Calculated properties

According to a mean-field microkinetic model on rev-vdW-DF2 (worse than guessing on published processes), thermal ALD of Cu on Cu(111) from [Cu(Me-amd)]2, then HI, then H2 (doses: 10 Pa for 2 s then 100 Pa for 10 s then 100 Pa for 10 s, with 5 s purges, Me-amd: N,N'-dimethylacetamidinate) (remark: this model missed its lab check; the precursor already loosens a ligand as it lands; the model has no sink for the precursor's carbon, so any that stays limits growth; no sign that the precursor is stable; rests on which adsorbates are assumed to crowd each other) has an upper edge of the ALD window within the scanned range of 50 to 400 °C of 125 °C.

At the level of a mean-field microkinetic model on rev-vdW-DF2 (worse than guessing on published processes), thermal ALD of Ru on Ru(10-15) using Ru(DMPD)(EtCp) followed by O2 (doses: 10 Pa for 2 s then 100 Pa for 10 s, with 5 s purges, dmpd: 2,4-dimethylpentadienyl) (remark: this model missed its lab check; every site acts as a step edge in the model; the precursor already loosens a ligand as it lands; the model has no sink for the precursor's carbon, so any that stays limits growth; no sign that the precursor is stable; saturation is unsure, as dense layers rebuild the surface; the precursor may go on decomposing, so the real window may end far lower; the film may be impure) shows an upper edge of the ALD window within the scanned range of 50 to 400 °C of 400 °C.

According to a mean-field microkinetic model on RPBE//rev-vdW-DF2 (worse than guessing on published processes), thermal ALD of Co on Co(0001) from CoCp(CO)2, then O2, then NH3 (doses: 10 Pa for 2 s then 100 Pa for 10 s then 100 Pa for 10 s, with 5 s purges) (remark: this model missed its lab check; the model has no sink for the precursor's carbon, so any that stays limits growth; no sign that the precursor is stable) has an upper edge of the ALD window within the scanned range of 50 to 400 °C of 400 °C.

According to a mean-field microkinetic model on rev-vdW-DF2 (worse than guessing on published processes), thermal ALD of MoSi2 on Mo/Si-terminated tetragonal MoSi2(110) from MoI4, then Si3H8 (doses: 10 Pa for 2 s then 100 Pa for 10 s, with 5 s purges) (remark: this model missed its lab check; growth from the precursor alone may be false; some by-products' volatility is assumed; rests on which adsorbates are assumed to crowd each other; near this end, the outcome rests on a by-product's vapour pressure, which is very unsure) has an upper edge of the ALD window within the scanned range of 50 to 400 °C of 400 °C.

At the level of a mean-field microkinetic model on r2SCAN+rVV10//rev-vdW-DF2 (worse than guessing on published processes), thermal ALD of Ir on Ir(100) from Ir(hfac)(CO)2, then O3, then H2 (doses: 10 Pa for 2 s then 100 Pa for 10 s then 100 Pa for 10 s, with 5 s purges, hfac: hexafluoroacetylacetonate) (remark: this model missed its lab check; the model has no sink for the precursor's carbon, so any that stays limits growth; no sign that the precursor is stable; the window has gaps) shows an upper edge of the ALD window within the scanned range of 50 to 400 °C of 400 °C.

At the level of a mean-field microkinetic model on optB88-vdW//rev-vdW-DF2 (worse than guessing on published processes), the thermal ALD process for TiN with Ti(C6H6)2 as the first precursor and (CH3)3CNH2 as the second reactant on N- and Ti-co-terminated TiN(100) (doses: 10 Pa for 2 s then 100 Pa for 10 s, with 5 s purges) (remark: this model missed its lab check; the model lacks some of a nitride's states, so a lack of growth may be false; growth from the precursor alone may be false; the model has no sink for the precursor's carbon, so any that stays limits growth; no sign that the precursor is stable) shows an upper edge of the ALD window within the scanned range of 50 to 400 °C of 350 °C.

According to a mean-field microkinetic model on r2SCAN+rVV10//rev-vdW-DF2 (worse than guessing on published processes), the (EtCp)Rh(COD)/N2H4 thermal ALD process for Rh on Rh(211) (doses: 10 Pa for 2 s then 100 Pa for 10 s, with 5 s purges, cod: 1,5-cyclooctadiene) (remark: this model missed its lab check; every site acts as a step edge in the model; the precursor already loosens a ligand as it lands; the model has no sink for the precursor's carbon, so any that stays limits growth; no sign that the precursor is stable; the slab's lower magnetic state isn't used) has an upper edge of the ALD window within the scanned range of 50 to 400 °C of 400 °C.